Task: estimate the r²SCAN result for rhombohedral CsFe(CN)₃ (R3m).
Answer: wavenumber of the strongest IR band 2122 cm⁻¹, integrated molar absorption coefficient of the strongest IR line 1148 km/mol per formula unit, summed intensity of all IR-active modes per unit volume 13.22 km/mol per Å³ and maximum zone-center phonon frequency without the nonanalytic correction 2174 cm⁻¹

Task: estimate the HSE result for NaLiF2 (Fd-3m).
Answer: computed minimum direct band gap 9.60 eV

Q: What does r²SCAN give for monoclinic Fe₂VO₄ (vanadium ferrite) (P2/m)?
A: The net spin moment is 1.00 μB/atom.
In experiments on Fe2VO4 (spinel, Fd-3m), the saturation moment per atom is 0.103 μB.

Task: estimate the r²SCAN result for trigonal Li₂CrHO₂ (P-3m1).
Answer: G-modulus 68 GPa and E 165 GPa

Task: estimate the r²SCAN+rVV10 result for orthorhombic ScHCl₂ (Immm).
Answer: net spin moment 0.00 μB/atom

Task: estimate the r²SCAN result for orthorhombic Zr₂V₂MnAl (Cmcm).
Answer: average volume per atom 17.2 A^3/atom

Task: estimate the r²SCAN+U result for orthorhombic Li₂NiMn₂O₅ (Immm).
Answer: largest atomic magnetic moment 3.38 Bohr magnetons, saturation magnetisation μ_0M_s 0.00 T and ferromagnetic stabilization energy relative to the lowest competing magnetic order -67 meV per magnetic atom

Q: What does r²SCAN give for KFe3O6·2H2O (P1)?
A: The enthalpy of formation is -1.35 eV/atom.

Q: What does r²SCAN+rVV10 give for rhombohedral CsSiCl₃ (R3m)?
A: The average volume per atom is 31.2 A^3/atom.

Q: What does r²SCAN+U give for orthorhombic Ca₂CoO₃ (Fddd) (remark: the magnetic order is undecided)?
A: The net spin moment is 0.50 μB/atom.

Task: estimate the r²SCAN result for tetragonal Ba₂MgF₆ (I4/mmm).
Answer: average volume per atom 14.8 A^3/atom

Q: What does r²SCAN with independent particles and G0W0's gap give for tetragonal Ca₂GeSiN₄ (I-4) (gap: G0W0, wavelength: 589, thickness: 500)?
A: The polarization anisotropy of the absorption onset is 0.34 eV, the absorption coefficient at 589 nm is 0.00 per μm, the high-frequency dielectric constant ε∞ in the independent-particle approximation is 4.51 and the V-number is 33.7.

Task: estimate the HSE result for triclinic BaPb₃O₃Cl₂ (P1).
Answer: computed minimum direct band gap 3.73 eV, density ρ 5.85 g/cm³ and energy above the lowest-energy combination of other phases 73 meV/atom

Q: What does DD-RSH-CAM with spin-orbit coupling give for TlF (Pbcm)?
A: The computed energy band gap is 5.14 eV.

Q: What does r²SCAN give for orthorhombic Pd₃Pt₂Sb₂ (Ibam)?
A: The net spin moment is 0.00 μB/atom.

Task: estimate the GGA-PBE result for tetragonal RhIrIn₂ (P4/mmm).
Answer: average volume per atom 17.1 A^3/atom